{"formula": "intermetallic BaPtAu4", "sg": "Cmmm, #65", "case": "at 4 GPa", "xc": "LAK", "computed electronic band gap [eV]": 0.0}
{"formula": "ordered Na1.5Li0.5SrSe2", "sg": "Cm, #8", "xc": "GGA-PBEsol", "orientationally averaged effective hole mass (harmonic average) [m_e]": 0.637, "modulus of rigidity (Hill average) [GPa]": 18.93, "aggregate Young's modulus Y (VRH) [GPa]": 47.53, "maximum zone-centre phonon frequency ω_max of the modelled cell [cm^-1]": 302.6, "enthalpy of mixing ΔH_mix from the P-3m1 end members Li2SrSe2 and Na2SrSe2 [meV per atom]": 15.51, "Poisson's ratio (Voigt–Reuss–Hill average)": 0.255}
{"formula": "HfCu4Al", "sg": "F-43m", "xc": "GGA-PBEsol", "DOS within ~0.2 eV of EF [states/eV per atom]": 0.468, "modulus of rigidity (Hill average) [GPa]": 56.61, "aggregate Young's modulus Y (VRH) [GPa]": 151.5, "elastic modulus C11 [GPa]": 201.0, "elastic modulus C12 [GPa]": 133.5, "elastic modulus C44 [GPa]": 80.05}
{"formula": "intermetallic TiZn2Al", "sg": "P4/mmm, #123", "xc": "GGA-PBEsol", "volume per atom [Å³/atom]": 15}
{"formula": "intermetallic AgAuSn8", "sg": "C222, #21", "case": "+1% biaxial strain in the (100) plane", "xc": "GGA-PBEsol", "volume per atom [Å³/atom]": 25}
{"formula": "CrB-type vanadium monoboride", "case": "+2.4% biaxial strain in the (100) plane", "xc": "r²SCAN", "DOS within ~0.2 eV of EF [states/eV per atom]": 0.311, "mean Fermi velocity ⟨vF⟩ [10⁵ m/s]": 4.040, "energy difference ΔE with respect to the unstrained lattice [meV per atom]": 20.51, "mean in-plane stress (negative in compression) [GPa]": 14.62}
{"formula": "BaSrF2", "sg": "R-3m", "xc": "GGA-PBEsol", "enthalpy of formation [eV/atom]": -2.9}
{"formula": "S4Se6Ti2V3", "sg": "P3m1, #156", "xc": "LDA", "computed electronic band gap [eV]": 0.0}